| Crystal | Space group | Case | Method | Remark | Result |
|---|---|---|---|---|---|
| Be8Cu2MgCd | P-4m2 | Pd substitutional on Cu (Pd_Cu), 1 in 8 | DFT (PBE) | - | lattice constant a 4.449 Å; lattice constant c 6.309 Å; mean distance from the doped site to its 16 nearest neighbours 2.645 Å; change in volume per atom 0.414 % |
| PtNiGeSi(010) | P2_1/m | 5.4 Å film | DFT (PBE) | - | density of states within about 0.2 eV of the Fermi level 0.578 states/eV per atom |
| Cs2Na2PBr | P4mm | Pb substitutional on Na (Pb_Na), 12.5% Pb | DFT (PBE) | - | lattice constant c 8.986 Å; mean distance from the doped site to its 2 nearest neighbours 2.758 Å; change in volume per atom 3.479 % |
| GaAlN2(11-20) | P3m1 | 6.3 Å film | SevenNet-l3i5 (machine-learned potential) | - | surface energy 1.90 J/m² |
| ZrS (zirconium monosulfide) | Pmmn | under +1% of biaxial strain in the (100) plane | r2SCAN meta-GGA | - | density of states within about 0.4 eV of the Fermi level 0.569 states/eV per atom |
| Sb4S3SeTe2 | - | neutral Te monovacancy (V_Te) (6-fold site) in a sheet, 20-atom cell | r²SCAN+D3(BJ) | doubtful | net spin moment of the cell 0.222 μB; largest spin moment on one atom 0.028 μB |
| L11 silver antimony telluride(11-20) | - | 8.7 Å film | r2SCAN meta-GGA | - | electron affinity 3.97 eV |
| Rb2PtC2 | P-3m1 | - | HSE06@PBE | - | calculated band gap 1.89 eV |